Calculated properties

| Formula | Space group | System | Functional | Remark | Result | experiment |
|---|---|---|---|---|---|---|
| technetium aluminum germanide Tc₉Al₁₀Ge₈ | I4mm, No. 107 | - | r2SCAN | - | ΔHf -0.46 eV per atom | - |
| CeHf7O16 | P-1 | - | r2SCAN | - | incompressibility 207 GPa | - |
| ThZr2N4 | Cmcm | - | HSE06 | - | theoretical min. direct gap 0.87 eV; theoretical band gap including spin-orbit coupling 0.44 eV; ρ 8.32 g/cm^3; signed distance to the hull of all other phases (positive above) -24 meV per atom | - |
| Ba2CuScO3Te | P4/nmm | - | r2SCAN+rVV10 | - | ρ 6.16 g/cm^3; E_coh 5.62 eV per atom | - |
| Lu2ReRu3 | P63/mmc | (10-11) surface | r2SCAN | - | work function 3.37 eV | - |
| Sr-Ca-Pd compound SrCaPd | Pnma, No. 62 | - | r2SCAN | - | ρ 4.35 g/cm^3; signed distance to the hull of all other phases (positive above) 14 meV per atom; E_coh 3.15 eV per atom; DOS at EF 0.41 per eV per atom | - |
| calcium yttrium oxide Ca₅Y₂O₇ | I4/mmm, No. 139 | - | r2SCAN | - | net spin moment 0.00 μ_B/atom | - |
| GdVAs₃₀Te₁₆Se₃₂ | Cm, No. 8 | - | r2SCAN+rVV10 | the magnetic order is undecided | net spin moment 0.06 μ_B/atom | - |
| Rb2Ta3Ru8In2Sn5 | P4/mmm | - | r2SCAN+rVV10 | - | ρ 10.36 g/cm^3; signed distance to the hull of all other phases (positive above) 49 meV per atom; E_coh 5.45 eV per atom; DOS at EF 0.23 per eV per atom | - |
| cadmium gallium aluminum nitride CdGa₃₅Al₃N₃₉ | R3, No. 146 | neutral vacancy on the N sublattice | r2SCAN | - | total magnetic moment change ΔM upon vacancy formation 0.00 μ_B | - |
| IrPtZn2 | P4/mmm | (111) surface | RPBE | - | ΔE_CO* (RPBE) -2.23 eV | - |
| Ti-Ni-Pt compound TiNi₂Pt | Cmcm, No. 63 | - | r2SCAN | - | net spin moment 0.00 μ_B/atom | - |
| hafnium carbodiimide | Pbcn, No. 60 | - | r2SCAN+rVV10 | - | net spin moment 0.00 μ_B/atom | - |
| Hf₃SiO₈ | P4̄3m, No. 215 | - | r2SCAN+rVV10 | - | incompressibility 258 GPa | - |
| ScHf₂CN₂ | Pmma, No. 51 | - | r2SCAN | - | ΔHf -1.80 eV per atom | - |
| Ti-Nb-Al compound Ti₂NbAl₃ | Cmmm, No. 65 | (151) surface plane | r2SCAN | - | work function 4.16 eV | - |
| TlYTeSe | R3m, No. 160 | - | r2SCAN+rVV10 | - | ΔHf -1.42 eV per atom | - |
| AgIn₃As₂Se₂ | P4̄m2, No. 115 | - | r2SCAN | - | electronic contribution to the dielectric constant from r2SCAN 11.59 | - |
| CuGe₂P₃ | Cc, No. 9 | (131̄) surface plane | r2SCAN | may be polar | surface energy 0.92 J/m^2 | - |
| Zr-Pt-Al compound ZrPt₅Al | C2/m, No. 12 | (100) surface plane | PBEsol | - | surface energy 2.20 J/m^2 | - |
| cesium lutetium hafnium oxide CsLuHf₂O₆ | Pmm2, No. 25 | - | r2SCAN | - | atomic volume 20.0 Å³/atom | - |
| tantalum vanadium oxide TaVO₅ | P2₁/c, No. 14 | - | r2SCAN+U+rVV10 | - | net spin moment 0.00 μ_B/atom | - |
| gadolinium silver vanadium fluoride GdAg₇V₈F₄₈ | C2/m, No. 12 | - | r2SCAN | the magnetic order is undecided | site magnetic moment (max.) 6.85 μ_B; volume magnetization μ0M 0.11 T; magnetic energy difference ΔE = E_other − EFM (lowest-energy other order) 1 meV per magnetic atom | - |
| MgSb₂S₄ | Pnma, No. 62 | (103) surface plane | r2SCAN | - | surface energy 0.27 J/m^2 | - |
| Mn-Pd-Sn compound Mn₂Pd₅Sn | Pbam, No. 55 | - | r2SCAN | - | ρ 10.14 g/cm^3; signed distance to the hull of all other phases (positive above) 3 meV per atom; E_coh 4.30 eV per atom; DOS at EF 0.20 per eV per atom | - |
| titanium aluminum oxide Ti₄AlO₂ | P6₃/mmc, No. 194 | (101̄1) surface plane | r2SCAN | - | work function 3.69 eV | - |
| silver bismuth oxide Ag₂BiO₄ | I4₁/a, No. 88 | - | r2SCAN | - | ΔHf -0.55 eV per atom | - |
| magnesium oxide | - | - | GW (G₀W₀@r2SCAN) | - | theoretical VBM–CBM gap 8.20 eV | band gap = 7.7 eV (direct, optical) |
| Ag2ScInS4 | P2/m | (110) surface, slab: large | the study of adsorption in HSE06 (starting from r2SCAN+rVV10's structures) | - | HSE06 adsorption energy of CO -0.36 eV | - |
| holmium digallide | P6/mmm, No. 191 | (0001) surface plane | r2SCAN | - | surface energy 1.64 J/m^2 | - |
| Tm-Ni-Zn compound Tm₆Ni₁₃Zn₃ | R3̄m, No. 166 | - | r2SCAN | - | ρ 9.93 g/cm^3; signed distance to the hull of all other phases (positive above) 13 meV per atom; DOS at EF 0.52 per eV per atom | - |
| Th-Ir compound ThIr | Cmcm, No. 63 | - | r2SCAN | - | weighted surface energy γ̄ (Wulff shape) 1.26 J/m^2; dominant facet family's share of the equilibrium crystal shape (ECS) area 52 %; flatness of the crystal's equilibrium form 1.08; elongation of the equilibrium morphology 1.05; Wulff shape sphericity Ψ 0.90; 5 nm particle formation energy -0.843 eV per atom | - |